Simulation summary

Within ωB97M-V/C-PCM//B3LYP-D4, the edge-site Si(OH)₂-Si bond of a Si10 cluster model of H-terminated Si(100), oxidized in water by a H₂O₂ + NH₃ mixture (+3 explicit H2O, [preassociated etchant] = 1 M, stepwise oxidation) (remark: this method missed its lab check) is found to have a Gibbs energy of the reactant complex relative to the separated reactants (25 °C) of 25.8 kJ/mol, a Gibbs energy of the first transition state relative to the separated reactants (Si-O forms, 25 °C) of 53.9 kJ/mol, a Gibbs energy of the intermediate relative to the separated reactants (adduct, 25 °C) of 25.0 kJ/mol, a Gibbs energy of the second transition state relative to the separated reactants (Si-O forms, Si-Si breaks, O-O breaks and H transfer, 25 °C) of 48.2 kJ/mol and a Gibbs energy of the product complex relative to the separated reactants (25 °C) of -500.9 kJ/mol.

Within ωB97M-V//ωB97X-D3(BJ), gaseous Co(CO)2(NO)(py) (name: dicarbonyl(nitrosyl)(pyridine)cobalt) (remark: spin-contaminated) is found to have a change in the cation's energy on relaxing from the neutral's geometry of -0.55 eV and a change in the anion's energy on relaxing from the neutral's geometry (the anion is in loosely held pieces) of -0.66 eV.

Within rev-vdW-DF2, solid C8H18Ge2 (SMILES [CH3][Ge]([CH3])([CH3])[C]#[C][Ge]([CH3])([CH3])[CH3]) (hypothetical molecular crystal built by substitution into the Si analogue's structure, P21/c, 2 f.u. per primitive cell) (remark: this method missed its lab check on differences between like compounds; melting and decomposition are ignored; a very soft mode may overstate the entropy and pressure; this functional's sublimation energies depend on the pseudopotentials) is found to have a log10 of the vapor pressure in Pa (0 °C) of 1.7.

I2(a) → 2 I(a), NiAl(110), Al/Ni termination was studied in harmonic transition-state theory on r²SCAN+rVV10//rev-vdW-DF2 (remark: the same calculation in rev-vdW-DF2 missed its lab check on barriers; no saddle, as the path falls straight to the products; a reactant or product has no intact minimum), where its log10 of the backward rate constant in s⁻¹ (300 °C, per site at unit coverages) equals -7.0.

Within r²SCAN+rVV10, the band of the torsion of OH bonded to Si (mixed with the motion of the slab's own bonds; 2 modes per cell) at the reacting site before the step O-H* + MoO2Cl2 → O-MoO2Cl* + HCl on 4H-SiC(0001), with one OH on each top Si atom (1.0 nm² cell) (remark: an idealized termination; less sure, as it couples to atoms that were held) is found to have a harmonic wavenumber of the band's lowest mode of 610 cm-1 and a harmonic wavenumber of the band's highest mode of 618 cm-1.

Within DD-PBE0 on HSE06 geometries, the sulfur–vacancy complex (S_{N}–V_{N}) in 2H-AlN (charge +1, spin 1/2, about C1 symmetry, nucleus: N with 4 Al at 1.87 to 1.89 Å, 3.27 Å from the atom with the most spin, mean of 2 alike) is found to have an isotropic ¹⁴N hyperfine coupling a of 15.5 MHz, an axial ¹⁴N hyperfine coupling b (A∥ = a + 2b) of 2.14 MHz, a quadrupole coupling eQVzz/h of ¹⁴N of -0.17 MHz and a net spin on the atom (in its Voronoi cell) of 0.045 electrons.

a slab model of the tetragonal Hf₀.₅Zr₀.₅O₂ (112) surface (P42/nmc, free-standing, 8 cation layers) (hkl for a 3.6 × 3.6 × 5.2 Å cell, Hf/Zr planes alternating, 1 × (O → NH) per face per 37 Å²) was studied in HSE06 on r²SCAN+rVV10 geometries (remark: not checked against measurements; it may have no barrier to the lower form; sensitive to the arrangement of H; only metastable), where its magnitude of the difference between its faces' vacuum levels equals 0.00 eV.

solid C6H17BClN (SMILES CC[N+]([BH2-]Cl)(CC)CC) (crystalline molecular solid of P21 symmetry, 2 formula units per primitive unit cell) was studied in rev-vdW-DF2 (remark: this method missed its lab check on differences between like compounds; melting and decomposition are ignored; this functional's sublimation energies depend on the pseudopotentials), where its log10 of the vapor pressure in Pa (25 °C) equals -1.3, its log10 of the vapor pressure in Pa (50 °C) equals 0.0, its log10 of the vapor pressure in Pa (100 °C) equals 2.1, its log10 of the vapor pressure in Pa (150 °C) equals 3.7 and its sublimation temperature at a vapor pressure of 1 Torr equals 374 K.

The hafnium–hydrogen complex (Hf_{Ge}–Hᵢ) in alpha-quartz GeO₂ (P3₁21) (0 charge state, S = 1/2, symmetry close to C1) was studied in DD-PBE0 on HSE06 geometries (remark: this charge is never the stable one), where its net spin on all the Ge atoms equals 0.46 electrons, its net spin on all the H atoms equals 0.02 electrons, its net spin on all the Hf atoms equals 0.06 electrons and its net spin on all the O atoms equals 0.47 electrons.

Within r2SCAN, Ru substituting for Al at the coincidence interface of Al-terminated θ-CuAl2(001) with O-terminated α-quartz SiO2(0001) (substituting on the most compressed Al site, one solute atom per 1.08 nm², matched at 3:5 surface cells, rotated by 15°, SiO2 strained by 3.5% and -0.4%) (remark: not checked against measurements; an idealized interface, with no sites tried inside the SiO2; the partner has distorted; a lower, rearranged form isn't counted; may depend strongly on the coverage) is found to have a segregation energy from a substitutional site in bulk CuAl2 (negative if bound) of -0.72 eV.

An O atom (bonded to 4 In; 3.87 Å from the defect) at interstitial H (charge +1; as a hydroxyl; nearest metals Zn at 2.3 Å, In at 2.4 Å, In at 2.4 Å, In at 2.6 Å and In at 3.7 Å) in amorphous InZnO_x (In/Zn = 5/1) was studied in r2SCAN (remark: not checked against measurements; a learned potential made the glass; without the cell's charged background, about 0.2 eV higher per unit of positive charge; with the core hole its sign may differ), where its initial-state O 1s binding-energy shift (relative to its element's mean in the defect-free film) equals 0.53 eV and its initial-state O 1s binding-energy shift (relative to the same atom without the defect) equals 0.11 eV.

Within BEEF-vdW on rev-vdW-DF2 geometries, an ordered monolayer of the thiol C8H18S (R-SH → RS* + ½ H2, R = octyl) on bare CoSi2(111), ending in a Si-Co-Si trilayer (3.28 molecules per square nanometre, with 2 in the computational cell) (remark: this kind of calculation missed its lab check; such changes were mostly too negative) is found to have a change in work function on coating of -1.54 eV.